Calculated properties

ordered HgS₀.₆₂₅Se₀.₃₇₅ [P3m1], +1.6% uniaxial strain along [0001] / DFT-PBEsol / mean transverse strain: -0.513 %
CoNi₂Si₆ [P-3m1], -1.2% uniaxial strain along [0001] / DFT-PBEsol / mean transverse strain: 0.260 %
PtO₂ [P6₃mc], -2% uniaxial strain along [1-100] / PBE+D3(BJ) / mean transverse strain: 0.666 %
ordered Hf₀.₅Zr₀.₅N [P-3m1], -0.75% uniaxial strain along [11-20] / DFT-r2SCAN / mean transverse strain: 0.154 %
quartz (SiO₂) [P3₂21], +1% uniaxial strain along [11-20] / DFT-PBEsol / mean transverse strain: -0.079 %
Ti₂CrN₃ [P-3m1], +3% uniaxial strain along [0001] / DFT-PBE / mean transverse strain: -0.673 %
Mo₃SnS₅Se₃ [P3m1], -2% uniaxial strain along [11-20] / PBE+D3(BJ) / mean transverse strain: 0.390 %
tetragonal NbRu, +2.4% uniaxial strain along [110] / DFT-PBEsol / mean transverse strain: -0.902 %
In6PAs4Sb [P3m1], -1.2% uniaxial strain along [0001] / DFT-PBE / mean transverse strain: 0.272 %
Ga2TeSe [R3m], +0.75% uniaxial strain along [1-100] / PBE+D3(BJ) / mean transverse strain: -0.189 %
Ta2Nb2VMoN6 [P-6], +2% uniaxial strain along [0001] / DFT-r2SCAN / mean transverse strain: -0.408 %
SrAu₅ [P6/mmm], +1.5% uniaxial strain along [0001] / DFT-PBE / mean transverse strain: -0.508 %
ordered SnSe₀.₅Te₀.₅ [R-3m], +1.5% uniaxial strain along [1-100] / DFT-PBE / mean transverse strain: -0.450 %
Pb₂NbTiO₆ [P4/mmm], +1% uniaxial strain along [110] / DFT-PBE / mean transverse strain: -0.339 %
ordered BaHf₀.₅Zr₀.₅O₃ [P4/mmm], -1.5% uniaxial strain along [110] / DFT-PBEsol / mean transverse strain: 0.400 %
Sc₆CdB₂Sb [P4/mmm], +2.4% uniaxial strain along [001] / DFT-PBEsol / mean transverse strain: -0.324 %
Mg2CdZnO4 [P4mm], +1.6% uniaxial strain along [110] / DFT-PBEsol / mean transverse strain: -0.520 %
InAlN2 [P3m1], -1% uniaxial strain along [0001] / DFT-PBE / mean transverse strain: 0.253 %
Ta₄WC₅ [I4/m], +3% uniaxial strain along [001] / DFT-PBE / mean transverse strain: -0.548 %
CoNiTi2O6 [R3], +3.6% uniaxial strain along [0001] / DFT-r2SCAN (remark: not the ground state) / mean transverse strain: -0.831 %
ordered In₀.₂₅Ga₀.₂₅Al₀.₅N [P3m1], -0.5% uniaxial strain along [1-100] / DFT-PBEsol / mean transverse strain: 0.127 %
MoCrB₄ [P6/mmm], +0.75% uniaxial strain along [1-100] / DFT-PBE / mean transverse strain: -0.185 %
PbSn₄S₅ [I4/mmm], -1% uniaxial strain along [110] / DFT-PBEsol / mean transverse strain: 0.087 %
alpha-SnO, +0.8% uniaxial strain along [001] / PBE+D3(BJ) / mean transverse strain: -0.059 %
ZrWN₂ [P-6m2], +3% uniaxial strain along [0001] / DFT-PBE / mean transverse strain: -0.620 %
GaAlCO [P3m1], +1.2% uniaxial strain along [0001] / DFT-PBEsol / mean transverse strain: -0.254 %
MoSeS [P-3m1], -1.5% uniaxial strain along [11-20] / r2SCAN+D3(BJ) / mean transverse strain: 0.293 %
BaSi₂ [P6/mmm], +1% uniaxial strain along [1-100] / DFT-PBEsol / mean transverse strain: -0.382 %
Ag₃Cu₃Sn₂ [P-6m2], -1.2% uniaxial strain along [1-100] / DFT-r2SCAN / mean transverse strain: 0.436 %
TiReGe [P-62m], -1% uniaxial strain along [11-20] / DFT-r2SCAN / mean transverse strain: 0.331 %
CoPd [R-3m], +2% uniaxial strain along [0001] / DFT-PBEsol / mean transverse strain: -0.442 %
Ge₂InSbTe₅ [P3m1], -0.5% uniaxial strain along [11-20] / rev-vdW-DF2 / mean transverse strain: 0.180 %